{"formula": "a-Ga-Zn-O (Ga:Zn = 2:1) containing an O_i defect", "case": "peroxide site, distances for charge 0: r(Ga–O_a) = 2.04, 2.21 Å, r(Zn–O_b) = 1.94 Å, r(Ga–O_b) = 2.03 Å", "xc": "HSE06 (relaxed in HSE06)", "remark": "a learned potential made the glass; not checked against measurements, and a related check on crystals missed; one site in one model", "transition level below conduction band (0/-1) [eV]": 1.50, "transition level below conduction band (-1/-2) [eV]": 1.99, "transition level above valence band (0/-2) [eV]": 1.60, "transition level above valence band (0/-1) [eV]": 1.84, "transition level above valence band (-1/-2) [eV]": 1.35}
{"formula": "O₂ on CO/Rh(111) at a precoverage of 6.0 CO/nm²", "case": "supercell area of 1.01 nm²", "xc": "rev-vdW-DF2", "remark": "this method missed its lab check on clean surfaces; an adsorbed state may be short-lived", "change in adsorption energy from the clean surface (positive if weaker) [eV]": 0.22}